Simulation summary

We ran one-shot HSE06 on r²SCAN+rVV10 orbitals and geometries on a free-standing (111) film of 5 cation layers cut from polar orthorhombic (Pca21) HfO2 (polar axis c, at -1.5% biaxial strain, bare) (remark: not checked against measurements) and found that its energy of the corresponding bulk at the same strain with respect to unstrained monoclinic (P21/c) bulk is 95.1 meV per cation.
We ran PBEsol on r²SCAN+rVV10 geometries on a T-phase (P42/nmc) ZrO2 (001) film with 6 layers of metal ions and vacuum on both sides (Miller indices referred to a 3.6 × 3.6 × 5.2 Å cell, under +3% biaxial strain, clean surfaces, symmetry-constrained) (remark: not checked against measurements) and found that its energy of the corresponding bulk at the same strain with respect to unstrained monoclinic (P21/c) bulk is 196.9 meV per cation.